cubic Y2O3 (space group Ia-3), N on O's site next to a vacancy of Y, charge 0, spin 1, on the Y site with 6 O at a mean 2.28 Å, about C1 symmetry, nucleus: Y with 5 O at 2.16 to 2.29 Å and 1 N at 2.70 Å, 2.7 Å from the atom with the most spin / HSE06 (remark: the isotropic part lacks core polarization) / isotropic hyperfine constant a of yttrium-89: -5.59 MHz / A_dip(⁸⁹Y) (A∥ = A_iso + 2A_dip): -1.16 MHz